First-principles data

PbZnSSe (P3m1) was studied in WC, where its volume equals 25.5 Å^3/atom. Ti3AuN (#221) (biaxial ε_∥ = +1%, (001) plane) was studied in DFT-r2SCAN, where its calculated electronic band gap equals 0.00 eV.